First-principles data

| crystal | symmetry | system | method | remark | result |
|---|---|---|---|---|---|
| Ba3CaTe4 | No. 65 | - | PET-MAD-S 1.6+D3(BJ) (machine-learned potential) | - | ΔHf -2.09 eV/atom |
| MgLa2TiO6 | No. 12 | +2.4% uniaxial strain along [001], other dimensions held | CHGNet 0.3.0+D3(BJ) (machine-learned potential) | - | E_strained − E_unstrained 5.504 meV atom⁻¹; uniaxial stress (tension positive) 6.001 GPa |
| BaMg2Se3 | Immm | - | r2SCAN | - | atomic volume 26.5 Å^3/atom |
| InAl2N3 | No. 44 | +1% biaxial strain in the (010) plane | HSEsol | - | calculated band-gap energy 2.84 eV |
| GaAl2As3 | No. 186 | - | PET-OMat-S (machine-learned potential) | - | atomic volume 23.6 Å^3/atom |
| MgCdZn2O4 | R3m | - | PBEsol | without LO-TO splitting | maximum zone-center phonon frequency (no LO-TO splitting) 583 cm-1 |
| Li3SbSe4 | No. 121 | - | r2SCAN+D3(BJ) | - | calculated band-gap energy 1.90 eV |
| MgCdHg3S5 | No. 160 | - | PBEsol | - | atomic volume 24.6 Å^3/atom |